| crystal | space group | system | method | remark | ω_max(Γ) [cm⁻¹] |
|---|---|---|---|---|---|
| Au2InBi2 | P63/mmc | - | PET-OMat-S (machine-learned potential) | without LO-TO splitting | 135 |
| tetragonal Sc3CoZn2 | P4/mmm, No. 123 | - | PET-OMat-S (machine-learned potential) | without LO-TO splitting | 261 |
| Zr2BP | Cmcm | - | GGA-PBEsol | without LO-TO splitting | 495 |
| triclinic C34H42N6NiS4 | P-1, No. 2 | at 1 GPa | r2SCAN+D3(BJ) | without LO-TO splitting | 3237 |
| C20H8Cl4N2 | P21/c | at 3 GPa | rVV10 | without LO-TO splitting | 3176 |
| tetragonal Mg5Sn3 | P4/mmm, No. 123 | - | GGA-PBEsol | without LO-TO splitting | 218 |
| orthorhombic Co5Pt4Ni | Pmmm, No. 47 | - | EAM (force field) | without LO-TO splitting | 270 |
| triclinic C7H6N4S | P-1, No. 2 | at 1 GPa | rVV10 | without LO-TO splitting | 3062 |